Q: What does PET-MAD-S 1.6 (machine-learned potential) give for orthorhombic BaPb$_{4}$Te$_{5}$ (Immm) (remark: without LO-TO splitting)?
A: The highest zone-center phonon is 148 cm⁻¹.

Q: What does HSE06+D3(BJ) give for V2MoTe6 (C2/m) (+1.5% uniaxial strain along [100], other dimensions held) (remark: doubtful)?
A: The density of states within about 0.2 eV of the Fermi level is 0.231 states/eV per atom.

Q: What does PBEsol+D3 give for tetragonal Rb$_{2}$CaMgSb$_{2}$ (P-4m2)?
A: The calculated smallest direct gap is 1.173 eV.

Q: What does HSE06 give for rhombohedral Zr$_{2}$OsCo (R-3m) (remark: not the ground state)?
A: The formation energy is -0.63 eV per atom.

Q: What does r2SCAN give for monoclinic BaAl$_{2}$ZrO$_{6}$ (P2$_{1}$/c) (ε$_{biax}$ = -2.4% in the (001) plane)?
A: The longest distance from Zr to its first shell of neighbours is 2.304 Å and the strain normal to the (001) plane is 2.333 %.

Task: estimate the HSE06 result for Sr2Ni2As2N (C2/m) (+2% uniaxial strain along [001]).
Answer: density of states within about 0.2 eV of the Fermi level 0.430 states/eV per atom

Task: estimate the MS2 result for monoclinic In$_{3}$AsS$_{3}$ (Cm).
Answer: calculated smallest direct gap 0.749 eV

Task: estimate the r2SCAN+rVV10 result for Bi4 S1 Se1 Te4 (Cm, monoclinic).
Answer: calculated band gap 0.92 eV